Calculated properties

| formula | space group | system | theory | average nearest-neighbor outward relaxation at the defect site [Å] | maximum host-atom displacement Δr_max [Å] |
|---|---|---|---|---|---|
| Y4As3Te | Pmmm | neutral Te vacancy, 32-atom cell | r²SCAN | -0.059 | 0.114 |
| BaPd₂Ge | P6₃/mmc | neutral Pd vacancy (V_Pd), 32 atoms/cell | r²SCAN | -0.040 | 0.176 |
| K₂Sc₂As₂O | I4/mmm | neutral O vacancy (V_O), 35 atoms/cell | r²SCAN | 0.121 | 0.122 |
| ZrCr2Al4 | I4/mmm | neutral Al-on-Cr antisite, 28-atom cell | r²SCAN | 0.050 | 0.064 |
| MgSc14Hf | P4/mmm | neutral Sc vacancy (site 3 of 5), 32-atom cell | r²SCAN | -0.008 | 0.126 |
| Ga4AlSb5 | I-4m2 | neutral Sb-on-Al antisite, 50-atom cell | r²SCAN | 0.256 | 0.257 |
| K₂H₆CoP₂O₈ | C2/m | neutral H vacancy (V_H) (next to 1 P), 38 atoms/cell | r²SCAN | -0.010 | 0.065 |
| WMoPtAl₉ | P312 | neutral W-on-Al antisite (W_Al) (site 2 of 4), 36 atoms/cell | r²SCAN | -0.007 | 0.043 |
| La3Y5S8 | R-3m | neutral S vacancy (next to 3 La and 3 Y), 32-atom cell | r²SCAN | 0.020 | 0.034 |
| TaPt2 | Immm | neutral Ta vacancy, 27-atom cell | r²SCAN | -0.039 | 0.212 |
| AuCuSn₂ | P-3m1 | neutral Au vacancy (V_Au) (next to 2 Au and 6 Sn), 36 atoms/cell | r²SCAN | -0.118 | 0.124 |
| LiCuAl₂Se₄ | I-4 | neutral Al-on-Cu antisite (Al_Cu), 64 atoms/cell | r²SCAN | 0.362 | 0.363 |
| Gd₃BiO₇ | Cmcm | neutral Gd vacancy (V_Gd) (8-fold site), 44 atoms/cell | PBEsol | 0.293 | 0.401 |
| VW₄Ge₂Si₈ | Fmm2 | neutral W vacancy (Vac_W) (next to 1 Ge and 9 Si), 45 atoms/cell | r²SCAN | -0.048 | 0.155 |
| Sn2WMo2S10 | P1 | neutral S-on-Mo antisite, 30-atom cell | r2SCAN+rVV10 | 0.117 | 0.213 |
| SrMg₅Y₄ | P4/mmm | neutral Mg vacancy (V_Mg) (site 3 of 3), 40 atoms/cell | r²SCAN | -0.032 | 0.120 |
| Y₂Ni₄Ga₃Si | P-4m2 | neutral Ga-on-Ni antisite (Ga_Ni) (site 1 of 3), 30 atoms/cell | r²SCAN | 0.109 | 0.120 |
| MgTi₂Ir₂Co₂Al | P-4m2 | neutral Co-on-Mg antisite (Co_Mg), 32 atoms/cell | r²SCAN | -0.032 | 0.049 |
| Zr₅Sb₃ | P6₃/mcm | neutral Sb-on-Zr antisite (Sb_Zr) (8-fold site), 48 atoms/cell | r²SCAN | 0.058 | 0.143 |
| ordered W₀.₂₅Mo₀.₇₅S₀.₇₅Se₁.₂₅ | P1 | neutral Se vacancy (V_Se) (site 1 of 5), 24 atoms/cell | HSE06+D3 | -0.048 | 0.060 |
| Mg₃Cu₂Zn₂P₄ | P-3m1 | neutral Cu-on-Zn antisite (Cu_Zn), 33 atoms/cell | r²SCAN | -0.037 | 0.648 |
| In₂Ga₂Al₃P₇ | R3m | neutral In vacancy (V_In) (site 1 of 2), 42 atoms/cell | r²SCAN | -0.269 | 0.395 |
| TiTa3Nb2C3 | P3m1 | neutral Nb-on-Ta antisite (site 3 of 3), 36-atom cell | r²SCAN | 0.008 | 0.010 |
| Sr₂Pt₄Si₃ | C2 | neutral Si-on-Pt antisite (Si_Pt) (3-fold site), 36 atoms/cell | r²SCAN | -0.005 | 0.050 |